## amorphous In-Ga-Zn oxide (In:Ga:Zn = 2:2:1), Ga atom (bonded to 5 O at 1.86 to 2.19 Å), defect-free, quenched sample 2
HSE06 on r²SCAN geometries results
remark: such values missed their lab check; a learned potential made the glass; the sign means little, as η is near 1
gallium-71 quadrupolar coupling C_Q: 16.1 MHz